Simulation summary

SG4 predicts that Ga substituting for Sn in BeCu2SnSe4 in I-4 (1 in 4) has a substitution energy E$_{sub}$ of -0.43 eV.

PET-MAD-S 1.6 (machine-learned potential) predicts that As$_\text{Se}$ (site 1 of 3) in Sn$_5$TeSe$_5$ in P$\bar{1}$, #2 (sublattice concentration 1/15) has a substitution energy E$_{sub}$ of 1.13 eV.

r2SCAN+rVV10 gives Sb$_\text{S}$ (site 7 of 8) in Sn$_3$TiS$_8$ in P3m1, #156 (sublattice concentration 1/24) a substitution energy E$_{sub}$ of 2.44 eV.

DFT-PBEsol gives Cd substituting for Ga in L12 ScGa3 in Pm-3m (1 in 24) a substitution energy E$_{sub}$ of 0.35 eV.